compound; space group; method; formation energy from the elements [eV atom⁻¹]
Nb₂WSi₆; C222, orthorhombic; GGA-PBEsol; -0.6